DFT results

HSE06 run on cubic K2ThIrO6 (space group Fm-3m) finished: computed energy band gap = 1.28 eV
HSE06 run on monoclinic Sn2OBr2 (space group C2/m) finished: computed energy band gap = 2.09 eV
HSE06 run on orthorhombic Cu2RhS4 (space group Imma) finished: computed energy band gap = 0.00 eV
HSE06 run on hexagonal PrAuPb (space group P6_3/mmc) (remark: 4f levels left out) finished: computed energy band gap = 0.00 eV
HSE06 run on orthorhombic NiPdPt2O6 (space group Cmmm) finished: computed energy band gap = 2.10 eV
HSE06 run on CoBiSb (space group Pmn21) finished: computed energy band gap = 0.00 eV
r2SCAN run on C40 vanadium digermanide finished: computed energy band gap = 0.00 eV
HSE06 run on orthorhombic iridium tetrafluoride (IrF4) (space group Fdd2) finished: computed energy band gap = 1.81 eV
HSE06 run on orthorhombic CsCu2H3 (space group Cmcm) finished: computed energy band gap = 2.64 eV
HSE06 run on hexagonal LaGdH2I4 (space group P-6m2) finished: computed energy band gap = 3.69 eV
HSE06 run on triclinic MgMn5Cr(PO4)6 (space group P1) finished: computed energy band gap = 2.46 eV
HSE06 run on CaGa2O4 (space group Pbcm) finished: computed energy band gap = 4.27 eV
HSE06 run on tetragonal Ca2Pd3PtAs4 (space group P-4m2) finished: computed energy band gap = 0.00 eV
HSE06 run on monoclinic lithium lanthanum orthosilicate (LiLaSiO4) (space group P2_1/c) finished: computed energy band gap = 6.37 eV
HSE06 run on rhombohedral Ag8SF6 (space group R-3) finished: computed energy band gap = 1.09 eV
HSE06 run on PbCu(HF2)F4 (space group P-1) finished: computed energy band gap = 2.39 eV
HSE06 run on triclinic C24H30N8O6S2 (space group P-1) finished: computed energy band gap = 2.39 eV
r2SCAN run on Hf3Ir2PdAl3 (space group P-62m) finished: computed energy band gap = 0.00 eV
HSE06 run on orthorhombic Li2MgSbS4 (space group Imma) finished: computed energy band gap = 0.00 eV
r2SCAN run on tetragonal Hf2Au2In (space group P4_2/mnm) finished: computed energy band gap = 0.00 eV
r2SCAN+rVV10 run on Hg2GaBr (space group P21/m) finished: computed energy band gap = 0.00 eV
r2SCAN run on trigonal La2Y7 (space group P-31m) finished: computed energy band gap = 0.00 eV
HSE06 run on monoclinic V(SH)S (space group P2_1/m) finished: computed energy band gap = 1.65 eV
r2SCAN+U run on trigonal Cs2PuF6 (space group P-3m1) finished: computed energy band gap = 2.23 eV
r2SCAN+rVV10 run on RbNaTeCl6 (space group P312) finished: computed energy band gap = 3.33 eV
r2SCAN+rVV10 run on tetragonal Cs2TaSeBr5 (space group I4mm) finished: computed energy band gap = 1.86 eV
HSE06 run on Nb7S12 (space group C2/m) finished: computed energy band gap = 0.00 eV
HSE06 run on K5AsS4F2 (space group Amm2) finished: computed energy band gap = 3.18 eV
HSE06 run on orthorhombic Ru2InP (space group Pmmn) finished: computed energy band gap = 0.00 eV
r2SCAN+rVV10 run on trigonal Cs4Ag6S5 (space group P31m) finished: computed energy band gap = 2.47 eV
HSE06 run on orthorhombic SmCrB4 (space group Pbam) (remark: 4f levels left out) finished: computed energy band gap = 0.00 eV
HSE06 run on triclinic Cu2MnTi3(PO4)6 (space group P1) finished: computed energy band gap = 0.00 eV